Computed values

BEEF-vdW run on Ga6P3As2Sb (Pm, monoclinic), neutral vacancy on the Ga sublattice (site 3 of 6), 24 atoms per supercell, pure elements as reference (remark: doubtful: it includes the strain energy of another functional's geometry) finished: formation energy = 2.2 eV
r2SCAN run on keithconnite (Pd20Te7), Pd-site Ga (site 1 of 4), site fraction 1/20 finished: D(E) averaged from about 0.4 eV below to about 0.4 eV above E_F = 0.421 states/eV per atom
HSE06 run on Au2Sn2Sb (Cmc21), (010) surface, 18.8 Å film finished: vacuum work function = 4.4 eV
optB88-vdW run on Fe3Co2Pd(101) surface (P4/mmm, tetragonal), film thickness 10.4 Å (remark: doubtful: it includes the strain energy of another functional's geometry) finished: surface energy σ = 2.5 J m⁻²
optB86b-vdW run on NaAg2AsO4 (I-42m, tetragonal), As-site Bi, site fraction 1/4 finished: calculated E_gap (HOMO-LUMO) = 0.061 eV
MACE-MPA-0 (machine-learned potential) run on Mg3Pd2In (P4/mmm) finished: arithmetic mean of the Voigt and Reuss shear moduli = 24.18 GPa, Hill-averaged Young's modulus = 63.78 GPa, stiffness matrix element C11 = 89.78 GPa, stiffness matrix element C12 = 45.08 GPa, stiffness matrix element C13 = 51.46 GPa, stiffness matrix element C33 = 61.26 GPa
HSE06 run on TiV2C2(11-20) surface (R-3m, rhombohedral), film thickness 7.3 Å finished: vacuum work function = 3.5 eV
optB88-vdW run on Ce6CoSn2 (P-62m, hexagonal) (remark: doubtful) finished: DOS spin polarization near E_F = 10.14 %, maximum local spin moment = 0.229 μB
r2SCAN+rVV10 run on Cd2SnS2Se (P3m1), neutral Se-on-S antisite (next to 6 Cd), 24-atom cell, from the pure elements finished: formation energy = 0.2 eV
WC run on In2Al5As5Sb2 (Cm), Pb substituting for In (site 2 of 2), 1 in 6 (remark: doubtful: it includes the strain energy of another functional's geometry) finished: substitution energy E_sub = 1.2 eV
LDA run on Hf3TaSe4Te4 (Cm, monoclinic) (remark: doubtful: it includes the strain energy of another functional's geometry) finished: formation energy = -0.9 eV per atom
PBEsol run on LaAu2GaSi(100) surface (P4/nmm, tetragonal), film thickness 6.5 Å finished: vacuum work function = 3.9 eV
r2SCAN run on WN2 (Fd-3m), V substituting for W, 6.25% V finished: calculated largest E_g near the Fermi energy = 0.847 eV, calculated E_gap (HOMO-LUMO) = 0.000 eV
vdW-DF3-opt1 run on TaAlCo4 (F-43m, cubic) finished: D(E) averaged from about 0.4 eV below to about 0.4 eV above E_F = 1.247 states/eV per atom
r2SCAN run on LaPtGeSi(110) surface (P21/m, monoclinic), film thickness 9.0 Å finished: vacuum work function = 3.6 eV
HSE06 run on 5H-CaAlSi finished: D(E) averaged from about 0.4 eV below to about 0.4 eV above E_F = 0.264 states/eV per atom
WC run on ZrCuAl (P31m, trigonal), neutral vacancy on the Zr sublattice, 27-atom host supercell finished: D(E) averaged from about 0.4 eV below to about 0.4 eV above E_F = 0.609 states/eV per atom
r2SCAN+SOC run on Ta2W (I4/mmm), (001) surface, 9.8 Å film finished: D(E) averaged from about 0.2 eV below to about 0.2 eV above E_F = 0.640 states/eV per atom
PBEsol run on Zr5CN4(010) surface (Immm, orthorhombic), film thickness 6.9 Å finished: vacuum work function = 2.6 eV
PBEsol run on CaAuAl2(001) surface (Cmcm, orthorhombic), film thickness 7.0 Å (remark: doubtful) finished: D(E) averaged from about 0.2 eV below to about 0.2 eV above E_F = 0.661 states/eV per atom
PBEsol run on Be2HgZnTe4 (P3m1), As substituting for Te (next to 1 Be and 3 Zn), 1 in 16 finished: substitution energy E_sub = 0.5 eV
HSE06 run on Ti2Co2In (P4/mbm), (101) surface, 10.7 Å film (remark: doubtful: it includes the strain energy of another functional's geometry) finished: surface energy σ = 2.1 J m⁻²
r2SCAN-L run on HfTi2Te3 (P-62c) (remark: doubtful: it includes the strain energy of another functional's geometry) finished: formation energy referenced to the P-6m2 phases of TiTe and HfTe = 10.61 meV atom⁻¹
r2SCAN run on Ta2Nb4As3P3 (Cm, monoclinic) finished: length of lattice vector a = 12.08 Å, b-axis lattice constant = 3.413 Å, unit-cell edge length c = 10.12 Å
HSE06 run on SrLaIn (P63/mmc, hexagonal) (remark: doubtful: it includes the strain energy of another functional's geometry) finished: formation energy = -0.5 eV per atom
PBEsol run on Cd3Hg2Se3S2 (Cm, monoclinic) finished: cell volume per atom = 27 A^3/atom
r2SCAN run on InAu2Sb (P4/mmm, tetragonal), Sb-site Ge, site fraction 1/8 finished: length of lattice vector a = 3.997 Å, unit-cell edge length c = 5.702 Å, average distance from the dopant site to its 6 nearest neighbors = 2.728 Å, relative variation of the volume per atom = -1.097 %
HISS run on Ga2SSeTe(010) surface (Cm, monoclinic), film thickness 7.8 Å finished: ionization potential (IP) = 6.5 eV
SevenNet-0 (machine-learned potential) run on BaSrPtZn (R3m) finished: stiffness matrix element C44 = 1.21 GPa, Poisson's ratio from the Hill-averaged bulk and shear moduli = 0.410, polycrystalline P-wave velocity = 1.967 km/s, transverse sound velocity v_t of the polycrystalline aggregate = 0.768 km/s, Debye characteristic temperature from elastic data = 78.07 K
HSE06 run on Rh3Pt (I4/mmm), (100) surface, 9.5 Å film finished: vacuum work function = 5.3 eV
HSE06 run on YGaO3 (C2/c, monoclinic) finished: length of lattice vector a = 10.11 Å, b-axis lattice constant = 9.534 Å, unit-cell edge length c = 5.649 Å
SevenNet-0 (machine-learned potential) run on MgRh2In (Cmcm) finished: formation energy = -0.5 eV per atom